First-principles data

Task: estimate the a collision-limit estimate on PBE0-D3(BJ) result for the gas-phase reaction AuMe3(CNMe) → AuMe3 + CNMe (CNMe: methyl isocyanide) (remark: not checked against measurements).
Answer: log10 of an upper bound on the high-pressure rate constant in s⁻¹ at 200 °C 1.6, log10 of an upper bound on the high-pressure rate constant in s⁻¹ at 300 °C 4.4 and log10 of an upper bound on the high-pressure rate constant in s⁻¹ at 400 °C 6.3

Q: What does CCSD(T)//ωB97X-D3(BJ) give for the gas-phase dissociative ionization e⁻ + B(SH)2 → B(SH)⁺ + SH + 2 e⁻ (remark: not checked against measurements)?
A: The 0 K thermochemical threshold energy is 12.48 eV.

Task: estimate the optB88-vdW//rev-vdW-DF2 result for acetylacetonate adsorbates on molybdenum (111) (1.2 nm² cell, acac: acetylacetonate) (remark: not checked against measurements; a forced packing, past saturation).
Answer: average formation energy ΔE_form per adsorbed species at 5.0 adsorbates/nm², with gaseous CH4, H2O and H2 as references 4.05 eV

Task: estimate the ωB97M-V/SMD//B3LYP-D4 result for the first transition state in the aqueous cleavage of the Si-H bond of Si-H on the dimer of a nine-atom cage cut from Si(100) and capped with H (a cluster model of silicon) by F⁻ (3 further explicit waters, etchant at 1 mol/L, associative path; at this point: Si-O forms and 2 H transfers).
Answer: WBI of the Si–H bond to the leaving group 0.92, partial charge on the central Si from IAO population analysis 0.27 e, intrinsic atomic orbital (IAO) charge of the departing hydrogen -0.12 e and Wiberg bond index (WBI) for the incipient Si–O bond 0.22

Q: What does r²SCAN+rVV10 give for P42/nmc-phase Hf0.5Zr0.5O2 whose cation sites are 6.25% Al and whose O sites are 1.56% vacant, the vacancies compensating the dopant (epitaxially strained to the (001) plane of the polar phase at -1% biaxial strain, in its own lowest-energy orientation, single Hf15Zr15Al2O63 SQS)?
A: The effective number of nearest neighbors of O is 3.1 and the average first-shell bond length of O is 2.101 Å.

Q: What does ωB97M(2)//PBE0-D3(BJ) give for the gas-phase reaction OsCp2 + NH3 → OsCp(NH2) + CpH (remark: not checked against measurements; the saddle lies below the separated products; the barrier from the reactants' complex may be much higher)?
A: The enthalpy of activation at 298 K (one step, relative to separated reactants) is 225.7 kJ mol⁻¹.

Q: What does ωB97M-V//ωB97X-D3(BJ) give for gaseous La(iPr-fmd) (name: (N,N'-diisopropylformamidinato)lanthanum)?
A: The lanthanum 5d content of the orbital containing the added electron in the relaxed negative ion is 90 %, the contribution from outside the free atoms' occupied shells to the extra electron's orbital in the optimised anion is 8 % and the RMS orbital radius of the additional electron in the relaxed negative ion is 2.0 Å.

Q: What does r²SCAN ΔSCF give for the Ni–B complex (Ni_i–B_Si) in silicon (charge -1, atom: Si with 1 B at 2.14 Å, 1 Ni at 2.37 Å and 3 Si at 2.37 to 2.43 Å, 2.1 Å from the defect) (remark: such values missed their lab check; one k-point can split like atoms by about 0.3 eV; the frozen core may make Si's shifts 10 to 20% too large)?
A: The Si 2p core-level binding energy shift from the defect-free crystal is -0.23 eV, the Si 2p initial-state CLS vs. defect-free bulk is -0.23 eV and the core-hole screening component of the silicon 2p XPS chemical shift vs. the defect-free crystal is 0.00 eV.

Task: estimate the CCSD(T)//PBE0-D3(BJ) result for the gas-phase reaction TaCl4(NMe2) → TaCl4 + NMe2 (remark: not checked against measurements).
Answer: enthalpy of bond dissociation at 298 K 317.3 kJ mol⁻¹

Q: What does PBEsol with a finer k-mesh on r²SCAN+rVV10 geometries give for a slab of Pca2_1 Hf0.5Zr0.5O2(001) in contact on both sides with the Si face of short-circuited MoSi2(001) electrodes (8 cation planes thick, ordered alloy, tetragonal MoSi2 strained to fit the film, abrupt single-domain model, polarization counted from cubic fluorite, polarized from bottom to top, with one O vacancy in the outermost layer at the top interface, one per 53 Å², neutral cell) (remark: not checked against measurements)?
A: The uncorrected E_vac relative to O2 at 0 K is 4.30 eV.

Q: What does r²SCAN+rVV10 on rev-vdW-DF2 geometries give for an ordered monolayer of the thiol C6H5F9S (R-SH → RS* + H*, R = 1H,1H,2H,2H-perfluorohexyl, H* on a surface anion) on clean (111) facet of Cu2O (2-molecule cell, 2.15 molecules/nm²) (remark: this kind of calculation missed its lab check; such changes were mostly too negative; a non-stoichiometric surface may be more stable; includes a rearrangement of the surface)?
A: The Φ_coated − Φ_uncoated (step in E_vac at zero band bending) is -0.23 eV.

Task: estimate the scalar-relativistic LDA result for an isolated pair of neutral He and Br atoms (lowest electronic state found, relative to the separate atoms) (remark: not checked against measurements).
Answer: potential energy of interaction with the atoms 0.7 Å apart 61.06 eV, potential energy of interaction with the atoms 0.8 Å apart 37.54 eV, potential energy of interaction with the atoms 0.9 Å apart 24.18 eV, potential energy of interaction with the atoms 1 Å apart 16.30 eV, potential energy of interaction with the atoms 1.1 Å apart 11.09 eV and potential energy of interaction with the atoms 1.2 Å apart 7.584 eV

Task: estimate the B2GP-PLYP-D3(BJ)//ωB97X-D3(BJ) result for the gas-phase dissociation YO(OH) → YO + OH (remark: not checked against measurements).
Answer: energy required to break the bond at T = 0 K 4.54 eV

Task: estimate the scalar-relativistic r²SCAN result for an isolated pair of neutral W and Os atoms (lowest electronic state found).
Answer: HOMO level at 1.6 Å separation -3.71 eV, HOMO level at 1.8 Å separation -4.05 eV and HOMO level at 2 Å separation -4.23 eV

Task: estimate the HSE06 ΔSCF result for the mean line of the regular Si atoms inside the amorphous Si3N4 in a stack of Si3N4 on polar-face GaN (remark: one small model of the interface).
Answer: Si 2p line position on the binding-energy scale (GaN VBM at zero, calibrated to one measured line) 100.07 eV

Q: What does DFT (r2SCAN) give for an O atom (bonded to 3 In; 3.19 Å from the defect) at interstitial H (charge -1; as a hydroxyl; nearest metals Zn at 2.5 Å, In at 2.6 Å, In at 2.7 Å, In at 3.4 Å and In at 3.6 Å) in amorphous oxide with a metal composition of In:Ga:Zn = 10:1:1 (remark: such values missed their lab check; a learned potential made the glass; it may ionize in a larger cell; metals trap two of the electrons, and in HSE06 such forms are almost never as stable as charge +1; includes a lasting rearrangement of the glass)?
A: The C_Q (e²qQ/h) of ¹⁷O is 4.80 MHz and the quadrupolar asymmetry is 0.23.

Q: What does ωB97M-V//PBE0-D3(BJ) give for the gas-phase reaction MoCl6 + H2O → MoCl5(OH) + HCl (remark: not checked against measurements; the barrier from the reactants' complex may be much higher)?
A: The enthalpy of activation at 298 K (one step, relative to separated reactants) is 62.7 kJ mol⁻¹, the one-step Gibbs free energy barrier at 298 K and 1 bar relative to the separated reactants is 102 kJ mol⁻¹, the one-step Gibbs free energy barrier at 500 K and 1 bar relative to the separated reactants is 129 kJ mol⁻¹ and the one-step Gibbs free energy barrier at 700 K and 1 bar relative to the separated reactants is 155 kJ mol⁻¹.

Q: What does PBE0-D3(BJ)//ωB97X-D3(BJ) give for gaseous SnCl4(NMe3) (name: tetrachloro(trimethylamine)tin) (remark: not checked against measurements)?
A: The vertical ionisation energy (VIE) is 10.18 eV, the IE_ad (cation made up of loosely associated fragments) is 8.01 eV, the vertical first electron affinity is 0.96 eV, the adiabatic electron affinity is 2.17 eV and the VDE of the anion is 3.06 eV.

Q: What does hybrid DFT (HSE06) give for substrate-free 1L 2H-MoS2 with one Sn adatom (remark: such sites, shapes and spins missed their lab check)?
A: The Δz of Sn above the outermost atomic plane (q = +1) is 2.18 Å, the Q_B(Sn) at q = +1 is 0.81 e, the net magnetic moment from spin at q = 0 is 2 μB, the shortest Sn–S interatomic distance at charge 0 is 2.54 Å, the Δz of Sn above the outermost atomic plane (q = 0) is 2.54 Å and the Q_B(Sn) at q = 0 is 0.35 e.

Task: estimate the r²SCAN+rVV10 result for the reaction Mo(MeCp)(CO)2(NO) → Mo(MeCp)(CO)(NO)* + CO (Mo(MeCp)(CO)2(NO) = dicarbonyl(methylcyclopentadienyl)(nitrosyl)molybdenum) on OH-terminated amorphous Al2O3 (7.2 OH nm⁻²) (1.11 nm² supercell) (remark: one patch of a glass that a learned potential made; the slab has a lower form).
Answer: d_TS(Mo–O) of the bond formed in the reaction 2.17 Å, d_TS(Mo–C) of the bond cleaved in the reaction 2.54 Å, lower limit of the transition-state imaginary frequency 228 1/cm and ZPE correction to the transition-state energy, relative to the separated reactants 0.01 eV

Q: What does r²SCAN ΔSCF on r²SCAN+rVV10 geometries give for a surface Rh atom (bonded to 9 Rh, and to C of the adsorbate; 0.1 Å above the adsorbate-free surface's top heavy atom; one of 3 alike) beside intact adsorbed CO on bare (111)-oriented rhodium surface (surface coverage 1.01 nm⁻²)?
A: The E_B(Rh 3d5/2) (E_F = 0, calibrated to one experimental line) is 306.89 eV, the XPS chemical shift of Rh 3d5/2 from the substrate component is -0.33 eV, the initial-state Rh 3d5/2 chemical shift referenced to the substrate signal is -0.46 eV and the Rh 3d5/2 core-level shift from the substrate line (final-state part only) is 0.13 eV.

Task: estimate the HSE06 on r²SCAN geometries result for an O atom (bonded to 1 In and 2 Zn; 2.90 Å from the defect) at an O vacancy holding two H (charge 0; as two H on metals; the missing O was bonded to 1 In, 1 Ga and 1 Zn; nearest metals Ga at 2.0 Å, Zn at 2.2 Å, In at 2.2 Å, Ga at 3.0 Å and Zn at 3.7 Å) in amorphous InGaZnO4 of low density (4.75 g/cm³) (remark: such values missed their lab check; a learned potential made the glass).
Answer: C_Q (e²qQ/h) of ¹⁷O 5.52 MHz

Task: estimate the r²SCAN+rVV10 result for wurtzite Al0.67Sc0.33N doped with 8.33% B on the cation sites ((0001) film, in-plane biaxial strain +2%, a single quasi-random Al28Sc16B4N48 configuration) (remark: this method missed its lab check).
Answer: in-plane optical dielectric constant (perpendicular to c) 5.15 and electronic contribution-only relative permittivity ε_∞,33, 3 ∥ c 5.44

Task: estimate the PBEsol on rescaled r²SCAN geometries result for an isolated [110] nanowire with a diameter of 0.63 nm, made of niobium metal [Im-3m] (8 atoms per unit cell) (remark: not checked against measurements).
Answer: formation energy per atom relative to the parent bulk crystal at 0 K 1.893 eV/atom and energy relative to bulk, normalised to the nominal surface area (T = 0 K) 2.67 J/m^2